* BeGaAlTe4 in I-4: DFT-r2SCAN lattice thermal conductivity along a at 300 K by the Boltzmann equation in r2SCAN 8.27 W/(m K), lattice thermal conductivity along b at 300 K by the Boltzmann equation in r2SCAN 8.27 W/(m K), lattice thermal conductivity along c at 300 K by the Boltzmann equation in r2SCAN 8.74 W/(m K), free path beyond which half of the heat is carried at 300 K by the Boltzmann equation in r2SCAN 93.0 nm, mean lattice thermal conductivity with one isotope of each element at 300 K by the Boltzmann equation in r2SCAN 8.95 W/(m K), share of the heat-carrying phonons' scattering that is by four-phonon collisions at 300 K by the Boltzmann equation in r2SCAN 7.7 %
* Y2BeO4 in Pnma: DFT-r2SCAN lattice thermal conductivity along a at 300 K by the Boltzmann equation in r2SCAN 3.36 W/(m K), lattice thermal conductivity along b at 300 K by the Boltzmann equation in r2SCAN 5.78 W/(m K), lattice thermal conductivity along c at 300 K by the Boltzmann equation in r2SCAN 3.87 W/(m K), free path beyond which half of the heat is carried at 300 K by the Boltzmann equation in r2SCAN 28.4 nm, mean lattice thermal conductivity with one isotope of each element at 300 K by the Boltzmann equation in r2SCAN 4.34 W/(m K), share of the heat-carrying phonons' scattering that is by four-phonon collisions at 300 K by the Boltzmann equation in r2SCAN 13.7 %
* ZnGaAlTe4 in I-4: DFT-r2SCAN lattice thermal conductivity along a at 300 K by the Boltzmann equation in r2SCAN 6.06 W/(m K), lattice thermal conductivity along b at 300 K by the Boltzmann equation in r2SCAN 6.06 W/(m K), lattice thermal conductivity along c at 300 K by the Boltzmann equation in r2SCAN 6.72 W/(m K), free path beyond which half of the heat is carried at 300 K by the Boltzmann equation in r2SCAN 110.8 nm, mean lattice thermal conductivity with one isotope of each element at 300 K by the Boltzmann equation in r2SCAN 6.44 W/(m K), share of the heat-carrying phonons' scattering that is by four-phonon collisions at 300 K by the Boltzmann equation in r2SCAN 7.9 %
* Hg2SnS4 in I-42m: r²SCAN+rVV10 lattice thermal conductivity along a at 300 K by the Boltzmann equation in r2SCAN 0.71 W/(m K), lattice thermal conductivity along b at 300 K by the Boltzmann equation in r2SCAN 0.71 W/(m K), lattice thermal conductivity along c at 300 K by the Boltzmann equation in r2SCAN 0.92 W/(m K), free path beyond which half of the heat is carried at 300 K by the Boltzmann equation in r2SCAN 25.2 nm, mean lattice thermal conductivity with one isotope of each element at 300 K by the Boltzmann equation in r2SCAN 0.79 W/(m K), share of the heat-carrying phonons' scattering that is by four-phonon collisions at 300 K by the Boltzmann equation in r2SCAN 30.6 %
* Mg4Se3S in R3m: DFT-r2SCAN lattice thermal conductivity along a at 300 K by the Boltzmann equation in r2SCAN 18.98 W/(m K), lattice thermal conductivity along b at 300 K by the Boltzmann equation in r2SCAN 18.98 W/(m K), lattice thermal conductivity along c at 300 K by the Boltzmann equation in r2SCAN 12.90 W/(m K), free path beyond which half of the heat is carried at 300 K by the Boltzmann equation in r2SCAN 76.6 nm, mean lattice thermal conductivity with one isotope of each element at 300 K by the Boltzmann equation in r2SCAN 18.22 W/(m K), share of the heat-carrying phonons' scattering that is by four-phonon collisions in r2SCAN at 300 K 13.7 %
* Al2 O12 Si4 in P-1, triclinic: r²SCAN+rVV10 lattice thermal conductivity along a at 300 K by the Boltzmann equation in r2SCAN 26.92 W/(m K), lattice thermal conductivity along b at 300 K by the Boltzmann equation in r2SCAN 27.77 W/(m K), lattice thermal conductivity along c at 300 K by the Boltzmann equation in r2SCAN 3.11 W/(m K), free path beyond which half of the heat is carried at 300 K by the Boltzmann equation in r2SCAN 38.9 nm, mean lattice thermal conductivity with one isotope of each element at 300 K by the Boltzmann equation in r2SCAN 19.89 W/(m K), share of the heat-carrying phonons' scattering that is by four-phonon collisions at 300 K by the Boltzmann equation in r2SCAN 7.9 %
* SiSb in C2/m: r²SCAN+D4 lattice thermal conductivity along a at 300 K by the Boltzmann equation in r2SCAN 3.95 W/(m K), lattice thermal conductivity along b at 300 K by the Boltzmann equation in r2SCAN 25.02 W/(m K), lattice thermal conductivity along c at 300 K by the Boltzmann equation in r2SCAN 5.79 W/(m K), share of the heat-carrying phonons' scattering that is by four-phonon collisions at 300 K by the Boltzmann equation in r2SCAN 7.0 %, free path beyond which half of the heat is carried at 300 K by the Boltzmann equation in r2SCAN 98.0 nm, mean lattice thermal conductivity with one isotope of each element at 300 K by the Boltzmann equation in r2SCAN 12.58 W/(m K)
* BaZnO2 in P3121: DFT-r2SCAN lattice thermal conductivity along a at 300 K by the Boltzmann equation in r2SCAN 2.74 W/(m K), lattice thermal conductivity along b at 300 K by the Boltzmann equation in r2SCAN 2.74 W/(m K), lattice thermal conductivity along c at 300 K by the Boltzmann equation in r2SCAN 3.17 W/(m K), free path beyond which half of the heat is carried at 300 K by the Boltzmann equation in r2SCAN 42.2 nm, mean lattice thermal conductivity with one isotope of each element at 300 K by the Boltzmann equation in r2SCAN 2.89 W/(m K), share of the heat-carrying phonons' scattering that is by four-phonon collisions at 300 K by the Boltzmann equation in r2SCAN 9.7 %